crystal & symmetry & system & functional & result & measured \\
\hline
rhombohedral BeCr12GeO21 & R3 & - & hybrid DFT (HSE06) & calculated density 5.20 g/cc & - \\
MgAl2S4 & I-4 & - & r2SCAN+rVV10 & calculated density 2.25 g/cc; energy relative to the most stable decomposition products 22 meV per atom; cohesive energy (E_coh) 4.48 eV per atom & - \\
tetragonal RbMn2P2 (rubidium manganese phosphide) & I4/mmm & - & DFT (r2SCAN) & calculated density 3.81 g/cc; energy relative to the most stable decomposition products -61 meV per atom; cohesive energy (E_coh) 3.47 eV per atom; density of states at the Fermi level 0.46 per eV per atom & - \\
rhombohedral RbBiS2 (rubidium bismuth sulfide) & R-3m & - & DFT (LDA) & calculated density 5.51 g/cc & - \\
KAgF3 & Pnma & - & DFT (r2SCAN) & calculated density 4.21 g/cc; energy relative to the most stable decomposition products -32 meV per atom & - \\
SrFe2P4 & I4/mmm & - & DFT-PBE & calculated density 4.54 g/cc; energy relative to the most stable decomposition products 76 meV per atom; cohesive energy (E_coh) 4.28 eV per atom; density of states at the Fermi level 0.55 per eV per atom & - \\
orthorhombic Fr2BeVF6 (francium beryllium vanadium fluoride) & Pmc2_1 & - & r2SCAN+U & calculated density 5.19 g/cc; energy relative to the most stable decomposition products 41 meV per atom & - \\
tetragonal La3SnSe3 (lanthanum tin selenide) & P4/nmm & - & r2SCAN+rVV10 & calculated density 6.44 g/cc; energy relative to the most stable decomposition products -7 meV per atom & - \\
tetragonal W4CrGaB2 (tungsten chromium gallium boride) & I4/mcm & no spin & DFT (r2SCAN) & calculated density 14.85 g/cc; cohesive energy (E_coh) 6.50 eV per atom; density of states at the Fermi level 0.56 per eV per atom & - \\
marcasite LiO2 & Pnnm & - & DFT (r2SCAN) & calculated density 2.41 g/cc; energy relative to the most stable decomposition products 40 meV per atom; cohesive energy (E_coh) 3.41 eV per atom & - \\
SrCuFeF7 & C2/c & - & DFT (r2SCAN) & calculated density 3.96 g/cc; energy relative to the most stable decomposition products 47 meV per atom; cohesive energy (E_coh) 4.49 eV per atom & - \\
hexagonal CsSc(SeO3)2 & P6_3mc & - & DFT-PBE & calculated density 3.53 g/cc; energy relative to the most stable decomposition products 13 meV per atom; cohesive energy (E_coh) 4.62 eV per atom & - \\
A-site-ordered perovskite LaCu3Mn4O12 & - & - & DFT (r2SCAN) & calculated density 6.34 g/cc; energy relative to the most stable decomposition products -5 meV per atom; cohesive energy (E_coh) 5.04 eV per atom; density of states at the Fermi level 0.20 per eV per atom & - \\
sulvanite Cu3NbSe4 & P-43m & - & DFT-PBE & calculated density 5.31 g/cc; energy relative to the most stable decomposition products -121 meV per atom; cohesive energy (E_coh) 4.03 eV per atom & - \\
orthorhombic Nb-Au-Ga compound NbAu5Ga2 & Pmc2_1 & no spin & DFT (r2SCAN) & calculated density 14.55 g/cc; cohesive energy (E_coh) 3.74 eV per atom; density of states at the Fermi level 0.447 per eV per atom & - \\
orthorhombic Cs2CuVS4 (cesium copper vanadium sulfide) & Fddd & - & DFT-PBE & calculated density 3.45 g/cc; cohesive energy (E_coh) 3.89 eV per atom & - \\
hexagonal BaCdSi (barium cadmium silicide) & P6_3/mmc & - & DFT (r2SCAN) & calculated density 5.15 g/cc; energy relative to the most stable decomposition products -6 meV per atom; cohesive energy (E_coh) 3.03 eV per atom; density of states at the Fermi level 0.12 per eV per atom & - \\
monoclinic RbNaCoO(PO4) & P2_1/m & - & DFT (r2SCAN) & calculated density 3.20 g/cc; energy relative to the most stable decomposition products 55 meV per atom; cohesive energy (E_coh) 4.74 eV per atom & - \\
monoclinic CsRhF7 (cesium rhodium fluoride) & C2/m & - & DFT (r2SCAN) & calculated density 3.80 g/cc; energy relative to the most stable decomposition products 67 meV per atom; cohesive energy (E_coh) 3.16 eV per atom & - \\
monoclinic Co2O3 (cobalt(III) oxide) & C2/m & - & DFT (r2SCAN) & calculated density 5.72 g/cc; energy relative to the most stable decomposition products 96 meV per atom; cohesive energy (E_coh) 4.82 eV per atom & Co2O3 (phase not stated): density 5.18 g/cm³ (given as specific gravity) \\
U4ZrC3 & R-3m & - & DFT-PBE & calculated density 14.68 g/cc; energy relative to the most stable decomposition products -50 meV per atom; cohesive energy (E_coh) 7.20 eV per atom; density of states at the Fermi level 1.59 per eV per atom & - \\
lead-zinc melilite (Pb2ZnSi2O7) & - & - & DFT (r2SCAN) & calculated density 6.31 g/cc; energy relative to the most stable decomposition products 1 meV per atom; cohesive energy (E_coh) 5.28 eV per atom & - \\
tetragonal CaAl2Si2O8 (CAS2) & P4_2nm & - & DFT (r2SCAN) & calculated density 2.57 g/cc; cohesive energy (E_coh) 6.39 eV per atom & CaAl2Si2O8 (anorthite, P-1): density 2.75 g/cm³ (specific gravity of mineral) \\
cubic NaBaTa2O6 (sodium barium tantalum oxide) & Fm-3m & - & DFT (r2SCAN) & calculated density 7.89 g/cc; energy relative to the most stable decomposition products 12 meV per atom; cohesive energy (E_coh) 6.64 eV per atom; density of states at the Fermi level 0.17 per eV per atom & - \\